Within r²SCAN, cubic Ba3SiO [Pm-3m] is found to have an E_form of -1.36 eV/atom.
Within r²SCAN, tetragonal ZrCd [P4mm] is found to have an E_form of -0.14 eV/atom.